First-principles data

A complex of a N substitutional on O and a Zr substitutional on Al in alpha-Al₂O₃ in R3̄c, no. 167 (charge -1, spin 1/2, about C1 symmetry, nucleus: Al with 6 O at 1.80 to 2.02 Å, 3.21 Å from the atom with the most spin) was studied in PBEsol on HSE06 geometries (remark: the isotropic part lacks core polarization), where its isotropic ²⁷Al hyperfine coupling a equals 7.36 MHz and its axial ²⁷Al hyperfine coupling b (A∥ = a + 2b) equals -0.81 MHz.

A Pt substitutional on Al in wurtzite AlN in P6₃mc, no. 186 (charge 0, spin 3/2, about C3v symmetry, nucleus: Al with 4 N at 1.87 to 1.89 Å, 3.1 Å from the atom with the most spin, mean of 3 alike) was studied in DD-PBE0 on HSE06 geometries (remark: the isotropic part lacks core polarization), where its isotropic ²⁷Al hyperfine coupling a equals 0.78 MHz and its axial ²⁷Al hyperfine coupling b (A∥ = a + 2b) equals 0.49 MHz.